Computed values

At the HSE06 level, AuCu3-type YIn3 (#221) (remark: not checked against measurements) shows a ρλ at constant λ of 11.2 ×10⁻¹⁶ Ω m².

At the HSE06 level, Tc in an interstitial position (Tc_i) in diamond cubic Si (#227) (charge 0, spin 1/2, about D2d symmetry, nucleus: Si with 4 Si at 2.35 to 2.36 Å, 8.17 Å from the atom with the most spin, mean of 8 alike) (remark: sensitive to the k-mesh; the isotropic part lacks core polarization) shows an isotropic hyperfine constant a(²⁹Si) of -3.09 MHz and a ²⁹Si dipolar hyperfine coupling T (A∥ = a_iso + 2T) of -0.28 MHz.